We ran DFT-HSE06 on Pa3NpN7 in Cmcm and found that its theoretical direct gap E_g^dir is 2.23 eV.